Calculated properties

At the RPBE//rev-vdW-DF2 level, the surface reaction SiH4(ads) → SiH3(ads) + H(ads) on Co/Si-terminated CoSi(100) with 13.7 Si adatoms per nm² (in-plane cell area 1.17 nm²) (remark: not checked against measurements) shows a reaction energy with each species adsorbed separately of -1.21 eV.

According to DFT-r2SCAN, an In atom (bonded to 6 O; 3.91 Å from the defect) at an O vacancy holding one H (charge +1; as H on metal; the missing O was bonded to 2 In, 1 Ga and 1 Zn; nearest metals Ga at 1.7 Å, In at 2.2 Å, In at 2.5 Å, Zn at 2.5 Å and Ga at 3.2 Å) in a-InGaZnO (In:Ga:Zn = 2:1:3) (remark: not checked against measurements; a learned potential made the glass; without the cell's charged background, about 0.2 eV higher per unit of positive charge; with the core hole its sign may differ) has an initial-state In 1s core-level binding energy shift relative to the In average in the defect-free film of 0.18 eV and an In 1s binding energy shift in the initial-state approximation, relative to the same atom without the defect of 0.02 eV.

According to DFT (LDA), antipolar orthorhombic (Pbca) ZrO2 with Ge on 6.25% of the cation sites and Ti on 6.25% of the cation sites (stress-free, one quasi-random Zr28Ge2Ti2O64 cell) (remark: not checked against measurements; the polar phase is strongly distorted) has an energy difference from the polar Pca2_1 phase, E − E(Pca2_1) of 15.0 meV per formula unit.

At the harmonic transition-state theory on rev-vdW-DF2 level, the dissociation of adsorbed MoF6 into adsorbed MoF5 and F on NH-precovered Mo(321) (10.8 NH per nm²) (in-plane cell area 1.11 nm²) (remark: this method missed its lab check on clean surfaces' barriers; the layer rearranges into a higher form than its reference, and a lower one may exist; may be too fast, as any rise to the separated fragments isn't counted; further bonds break past the saddle) shows a log10 k_fwd (s⁻¹) at 200 °C of -0.3, a log10 k_fwd (s⁻¹) at 300 °C of 1.6, a log10 k_fwd (s⁻¹) at 400 °C of 3.0 and a log10 of the probability of reaction per impinging gas molecule at 300 °C, provided the layer does not block it of 0.0.

According to HSE06 on r2SCAN+rVV10 geometries, a free-standing (010) slab of polar orthorhombic (Pca21) HfO2 with 6 cation layers (polarization along c, H2O adsorbed on both sides, 2 per side per 26 Å² surface cell) (remark: the same calculation in r2SCAN+rVV10 missed its lab check; the bare film is only metastable) has an E_ads per H2O on the clean slab (negative if exothermic) of -1.642 eV.

According to RPBE on r2SCAN geometries, Re substituting for Ta in amorphous Ni50Ta50 (unweighted average over sites) (remark: not checked against measurements; a learned potential made the glass; only 2 sites gave a value; sites were chosen for an easy hop of the host's atom) has a solute–vacancy binding energy for an adjacent Ta vacancy (positive = attraction) of -0.50 eV and a migration barrier into a neighboring Ta vacancy of 0.83 eV.

According to r2SCAN with HSE06 band edges, Li_Zr in ordered Hf0.5Zr0.5O2 (P21) (chemically ordered alloy, growth conditions giving the lowest formation energy, Δμ(Li) = -2.77 eV, Δμ(Zr) = -9.04 eV with respect to elemental Li and Zr) (remark: not checked against measurements) has a defect formation energy at mid-gap of 0.33 eV.

According to rev-vdW-DF2//r2SCAN+rVV10, the reaction Al(CH3)3(g) → Al(CH3)2* + CH3* (dissociative adsorption) at the two atoms of one dimer (bare Ge and bare Ge) on otherwise H-passivated Ge(001)-2×1 surface (A = 2.56 nm² per surface cell) (remark: not checked against measurements) has an adsorption energy before reaction, E(adsorbed) − E(separated) of -0.68 eV and an energy of the product relative to the separated reactants of -1.55 eV.

According to PBEsol on HSE06 geometries, Ru_Ti in antiferrodistortive SrTiO3 (charge +1, spin 3/2, about C1 symmetry, nucleus: Ti with 6 O at 1.87 to 2.04 Å, 3.93 Å from the atom with the most spin, mean of 3 alike) (remark: not checked against measurements; some of the distortion may be the host's own) has a ⁴⁷Ti quadrupolar coupling constant of 10.8 MHz.

According to HSE06 (partly with r2SCAN force constants) + T-matrix and Boltzmann transport, B on O's site in wurtzite ZnO (P63mc) (charge +3, B relaxed off the site, like an interstitial beside a vacancy, no free-carrier scattering, 1e20 defects/cm³) (remark: the same calculation in r2SCAN missed its lab check on dopants that give free carriers; from a small supercell, whose images affect the defect strongly; the longest shear waves are probably too slow; the force constants are rough) has a ⟨τ_ph-def⁻¹⟩ at 0.5 THz (mass difference only) of 6.6e-05 ns⁻¹ and a ⟨τ_ph-def⁻¹⟩ at 1 THz (mass difference only) of 0.00093 ns⁻¹.

At the HSE06 ΔSCF level, an O atom (bonded to 3 Hf at 2.04 to 2.16 Å; 5.1 Å from the defect's centre; 5.8 Å into the amorphous HfO2 from the other interface) at an O vacancy (charge -2; spin moment 2 μB; 5.1 Å into the amorphous HfO2 from the interface) in a stack of a-HfO2/a-Al2O3 stack (remark: atoms' shifts narrowly missed their lab check; one small model of the interface; the mean of any spin-split line; includes a wider rearrangement of the stack) shows a defect-induced shift in the O 1s binding energy of the same atom of -0.35 eV.

At the r2SCAN on r2SCAN+rVV10 geometries level, a C atom (in CH3O; bonded to 3 H and O) of the adsorbed product of the step OH* + MeOH → OMe* + H2O on hydroxylated β-Ga2O3(010) surface with 5.8 terminal and 5.8 bridging OH groups per nm² (areal coverage of 0.73 per square nanometer) (remark: the product may have lower forms) shows a C Bader charge (ground state) of 0.48 e, an atoms-in-molecules (AIM) charge on C with the core vacancy present and its charge counted of -0.58 e and an adsorbate Bader electron gain in the core-hole state (overstates charge transfer) of 0.17.